With LDA, we obtain for Se substituting for S in HfSTe (P-6m2) (1 in 8) an electronic density of states near the Fermi level (within about 0.4 eV) of 0.563 states/eV per atom.
Calculations on a tantalum atom occupying a tungsten lattice site in NbWSSe3 (P3m1) (1 out of 4) with GFN1-xTB (tight binding) yield an electronic density of states near the Fermi level (within about 0.4 eV) of 0.657 states/eV per atom.
With PBEsol, we obtain for a neutral vacancy on the zirconium sublattice (site 1 of 2) in ordered Zr0.8Ti0.2C (C2/m) (calculated in a cell of 30 atoms) an electronic density of states near the Fermi level (within about 0.4 eV) of 0.301 states/eV per atom.
Calculations on SrHg2Si2 (Imm2) (under -1.2% of biaxial strain in the (001) plane (on the ordered crystal's own axes)) with WC yield an electronic density of states near the Fermi level (within about 0.4 eV) of 0.311 states/eV per atom.
Calculations on a selenium atom occupying a nitrogen lattice site in InAlNSb (R3m) (x_Se = 25%) with PBE yield an electronic density of states near the Fermi level (within about 0.4 eV) of 0.202 states/eV per atom.
With LDA, we obtain for an oxygen atom occupying a nitrogen lattice site in ordered Hf0.5Zr0.5N (P-6m2) (25% O doping, -1.2% biaxial strain in the (0001) plane) an electronic density of states near the Fermi level (within about 0.4 eV) of 0.293 states/eV per atom.
Calculations on a titanium atom occupying a niobium lattice site in VTaNbC3 (P3m1) (1 out of 4) with revTPSS (remark: doubtful: the cells may differ in a second way, such as a distortion that only some of them made, so their differences needn't come from the stated change) yield an electronic density of states near the Fermi level (within about 0.4 eV) of 0.370 states/eV per atom.
Calculations on a niobium atom occupying a hafnium lattice site in HfMoN2 (P-6m2) (1 out of 9) with PBEsol yield an electronic density of states near the Fermi level (within about 0.4 eV) of 0.301 states/eV per atom.
With r2SCAN, we obtain for a nitrogen atom occupying an oxygen lattice site (next to 2 Ru and 1 Ti) in TiRuO4 (Cmmm) (x_N = 12.5%) an electronic density of states near the Fermi level (within about 0.4 eV) of 0.264 states/eV per atom.
With r²SCAN+rVV10, we obtain for Pt3In7 (Im-3m) (remark: doubtful) an electronic density of states near the Fermi level (within about 0.4 eV) of 0.271 states/eV per atom.
With PBE, we obtain for C49-titanium disilicide an electronic density of states near the Fermi level (within about 0.4 eV) of 0.285 states/eV per atom.
With r²SCAN+rVV10, we obtain for an arsenic atom occupying a sulfur lattice site in ordered CdS0.5Se0.5 (P4/nmm) (1 out of 8) an electronic density of states near the Fermi level (within about 0.4 eV) of 0.251 states/eV per atom.
With PBE, we obtain for a neutral vacancy on the niobium sublattice in NbSi2 (niobium disilicide) (P3212) (calculated in a cell of 27 atoms) an electronic density of states near the Fermi level (within about 0.4 eV) of 0.333 states/eV per atom.
Calculations on an arsenic atom occupying an oxygen lattice site (next to 2 Rh and 1 Ru) in RuRhO4 (P21/c) (x_As = 12.5%) with rSCAN yield an electronic density of states near the Fermi level (within about 0.4 eV) of 0.470 states/eV per atom.
Calculations on a germanium atom occupying a tin lattice site in Zr2CSn MAX phase (x_Ge = 25%) with PBEsol yield an electronic density of states near the Fermi level (within about 0.4 eV) of 0.377 states/eV per atom.
With r2SCAN, we obtain for VC (vanadium carbide) (Immm) an electronic density of states near the Fermi level (within about 0.4 eV) of 0.523 states/eV per atom.